- Sr₂NiO₃Cl (space group No. 129), (100) face, slab thickness = 7.6 Å: r²SCAN (remark: doubtful: the gap is so narrow that the bands may be crossed or inverted) computed band gap 0.11 eV
- ScIrGa (space group Pnma), (001) surface, 11.2 Å film: HSE computed band gap 0.00 eV
- CoPt₃Cu₃ (space group No. 160), (112̄0) face, slab thickness = 4.0 Å: r²SCAN computed band gap 0.00 eV
- PbSn2S3 (space group P-3m1), (11-20) surface, 8.2 Å film: DFT-LDA computed band gap 0.79 eV
- Ba₂Zn₂GeSn (space group No. 187): GGA-PBEsol computed band gap 0.00 eV
- ordered PbS₀.₅Te₀.₅ (space group No. 160), (112̄0) face, slab thickness = 12.8 Å: r2SCAN+rVV10+SOC computed band gap 1.06 eV
- BiSbSe₃ (space group No. 31): HSE06+D3(BJ) computed band gap 1.24 eV
- Lu2TiO5 (space group Cmcm), (001) surface, 15.4 Å film: r²SCAN computed band gap 3.40 eV
- Hf₃Cu (space group No. 123), (110) face, slab thickness = 4.4 Å: rVV10 computed band gap 0.00 eV
- Sn₃AsTe₂ (space group No. 12), (001) face, slab thickness = 13.1 Å: HISS+SOC computed band gap 0.00 eV
- MgIn₂As₂ (space group No. 194), (112̄0) face, slab thickness = 8.1 Å: HSE12s computed band gap 0.44 eV
- Mg₂SeIBr (space group No. 12): HSE06+D3(BJ) computed band gap 3.74 eV
- Hf5Zr2N2 (space group C2/m), (010) surface, 4.4 Å film: GGA-PBEsol computed band gap 0.00 eV
- Mg₂Cd₃S₃Te₂ (space group No. 160): SCAN+rVV10 computed band gap 0.48 eV
- InSnBr3 (space group R3c), (11-20) surface, 11.9 Å film: HSE (remark: doubtful: the cells may differ in a second way, such as a distortion that only some of them made, so their differences needn't come from the stated change) computed band gap 2.93 eV
- BaLa₂O₂ (space group No. 139), (101) face, slab thickness = 8.1 Å: WC computed band gap 0.00 eV